First-principles data

Compound	Space group	Functional	Remark	Hole conductivity effective mass (directional harmonic mean) [mₑ]
C7H10NO5P	P-1	HSE06+D3(BJ)	doubtful	2.581